Computed values

- intermetallic Rb$_4$Au$_7$Sn$_2$ (R$\bar{3}$m, no. 166): PBE formation energy -0.36 eV/atom
- intermetallic SrMg$_2$Pd (010) (Cmcm, no. 63): r2SCAN+rVV10 surface energy 0.71 J/m2
- BiI$_2$O$_6$Br (10$\bar{1}$) (C2, no. 5), against: InP: HSE06, with the vacuum from r2SCAN+rVV10 ionisation energy by HSE06 7.65 eV, electron affinity by HSE06 3.98 eV
- CdI2-type VI2 (P-3m1): r2SCAN+rVV10 density 5.28 g/cm³, energy above competing phases -164 meV/atom, cohesive energy 3.47 eV/atom; vs experiment: density = 5000 kg/m³, or 5 g/cm³ (hexagonal), cohesive energy = 3.4 eV per atom (heats of formation)
- Pt overlayer on Ir/Ru(0001) (−1.5% applied strain, 300 °C, 10000 Pa): VASP (RPBE) lowest exchange energy with the second layer 0.56 eV, barrier of O + H 0.98 eV, barrier of OH + H 0.48 eV, log10 of the cleaning time in seconds -2.93
- BaPd (Fm-3m): r2SCAN+rVV10 density 6.25 g/cm³, cohesive energy 3.76 eV/atom, states at Fermi level 0.026 per eV per atom
- Si: silicon with 2 P added and 3 Si removed, structure 47dc16: r2SCAN energy from the start -0.35 eV
- BiCdO2I (Amm2): HSE06+D3 volume 20.8 Å³/atom